Computed values

With GGA-PBEsol, we obtain for Ti3Mo3CN5 (space group #156) a density of states within about 0.4 eV of the Fermi energy of 0.486 states/eV per atom.